1. GeSb2Te4, 2D form: PBEsol (remark: doubtful) electron affinity (EA) 4.7 eV
2. Sb2Te3, 2D form: PBEsol electron affinity (EA) 4.1 eV